[r²SCAN+rVV10] rhombohedral La8Mg2P3S6 (space group #166): density = 5.12 g/cm3, energy relative to the most stable decomposition products = 28 meV atom⁻¹, cohesive energy per atom = 5.57 eV/atom, N(EF) = 0.44 per eV per atom
[rev-vdW-DF2] CAsOF7 (space group P21/m): density = 2.79 g/cm3, energy relative to the most stable decomposition products = 27 meV atom⁻¹
[r²SCAN+rVV10] AgAuAs2Te2 (space group C2): density = 7.69 g/cm3, energy relative to the most stable decomposition products = 44 meV atom⁻¹, cohesive energy per atom = 3.03 eV/atom
[r2SCAN] rhombohedral BaGa3Ge15In5Sr3 (space group #146): density = 5.53 g/cm3, energy relative to the most stable decomposition products = 36 meV atom⁻¹, cohesive energy per atom = 3.48 eV/atom
[PBEsol] tetragonal Ga2LiNb (space group #123): density = 6.73 g/cm3, N(EF) = 0.25 per eV per atom
[r²SCAN+rVV10] Ba2CuBi (space group Fm-3m): density = 6.43 g/cm3, energy relative to the most stable decomposition products = 179 meV atom⁻¹, cohesive energy per atom = 3.38 eV/atom
[r2SCAN] OsSi7 (space group R-3): density = 4.98 g/cm3, energy relative to the most stable decomposition products = 204 meV atom⁻¹, cohesive energy per atom = 5.08 eV/atom
[r2SCAN] tetragonal BeCu2Se4Si (space group #82): density = 5.07 g/cm3, energy relative to the most stable decomposition products = 3 meV atom⁻¹, cohesive energy per atom = 3.81 eV/atom
[r2SCAN] orthorhombic N2Th (space group #61), non-spin-polarized: density = 10.62 g/cm3, cohesive energy per atom = 6.44 eV/atom, N(EF) = 0.062 per eV per atom
[r2SCAN] monoclinic N6Si5 (space group #11): density = 2.54 g/cm3, cohesive energy per atom = 5.74 eV/atom
[r2SCAN] cubic Pd3Se4Y (space group #223): density = 7.04 g/cm3, energy relative to the most stable decomposition products = 41 meV atom⁻¹, cohesive energy per atom = 4.21 eV/atom, N(EF) = 0.39 per eV per atom
[r2SCAN] orthorhombic AuLaSrTe3 (space group #62): density = 6.77 g/cm3, energy relative to the most stable decomposition products = 24 meV atom⁻¹, cohesive energy per atom = 4.13 eV/atom
[r²SCAN+rVV10] Li3Ag3PbBr8 (space group R3m): density = 5.42 g/cm3, energy relative to the most stable decomposition products = 35 meV atom⁻¹, cohesive energy per atom = 3.00 eV/atom
[r2SCAN] CrN2 (space group P-6m2): density = 5.69 g/cm3, energy relative to the most stable decomposition products = 254 meV atom⁻¹, cohesive energy per atom = 4.68 eV/atom
[r2SCAN] hexagonal La2O3 (space group P-3m1): density = 6.58 g/cm3, energy relative to the most stable decomposition products = -448 meV atom⁻¹, cohesive energy per atom = 6.96 eV/atom [measured: density 6.51 g/cm³ (theoretical full density), cohesive energy 7.04 eV per atom]
[vdW-DF-cx] orthorhombic PbPtSe3 (space group #62): density = 9.27 g/cm3, energy relative to the most stable decomposition products = 48 meV atom⁻¹, N(EF) = 0.05 per eV per atom
[r2SCAN] monoclinic Ga4NbO8 (space group #12): density = 5.56 g/cm3, energy relative to the most stable decomposition products = 32 meV atom⁻¹, cohesive energy per atom = 5.34 eV/atom
[r²SCAN+rVV10] Mg3CdTe4 (space group P-43m): density = 4.29 g/cm3, energy relative to the most stable decomposition products = 2 meV atom⁻¹, cohesive energy per atom = 3.00 eV/atom
[r2SCAN] orthorhombic MgSe4Ta2 (space group #58): density = 8.13 g/cm3, energy relative to the most stable decomposition products = 29 meV atom⁻¹, cohesive energy per atom = 5.00 eV/atom
[r2SCAN] trigonal CuSiTe2 (space group #156): density = 5.97 g/cm3, energy relative to the most stable decomposition products = 201 meV atom⁻¹, cohesive energy per atom = 3.20 eV/atom, N(EF) = 0.35 per eV per atom
[r2SCAN] orthorhombic AgIn2LiTe4 (space group #17): density = 5.26 g/cm3, energy relative to the most stable decomposition products = 0 meV atom⁻¹, cohesive energy per atom = 2.87 eV/atom
[r²SCAN+U] monoclinic Bi2MnO6Ti (space group #4): density = 7.65 g/cm3
[r2SCAN] tetragonal BaCd3P8Sn4 (space group #81): density = 4.53 g/cm3, energy relative to the most stable decomposition products = 134 meV atom⁻¹, cohesive energy per atom = 3.03 eV/atom
[r²SCAN+rVV10] triclinic ReS4TcTl2 (space group #1): density = 7.47 g/cm3, energy relative to the most stable decomposition products = 13 meV atom⁻¹, cohesive energy per atom = 4.55 eV/atom